Computed values

According to DFT (PBEsol), Au₂Sc [No. 139] has an electrical resistivity at 300 K of 9.7 micro-ohm cm.
At the DFT (PBEsol) level, Th₃C₂N [No. 164] shows an electrical resistivity at 300 K of 46.4 micro-ohm cm.
According to DFT (r2SCAN), Ni₂B [No. 225] has an electrical resistivity at 300 K of 5.7 micro-ohm cm. In experiments on Ni2B (I4/mcm), the resistivity is 14 μΩ cm (298 K).
At the DFT (PBEsol) level, tetragonal WSi₂ shows an electrical resistivity at 300 K of 10.7 micro-ohm cm. In the lab, WSi2 (I4/mmm) shows a resistivity of 12.5 μΩ cm (293 K).
At the DFT (r2SCAN) level, AlCuLu [No. 189] shows an electrical resistivity at 300 K of 22.3 micro-ohm cm.
According to DFT (r2SCAN), CsHg2 [Imma] has an electrical resistivity at 300 K of 83.7 micro-ohm cm.
At the DFT (r2SCAN) level, Ga₂Y₃As₂ [No. 166] shows an electrical resistivity at 300 K of 36.4 micro-ohm cm.
At the DFT (r2SCAN) level, LuMgIn [P-62m] shows an electrical resistivity at 300 K of 23.0 micro-ohm cm.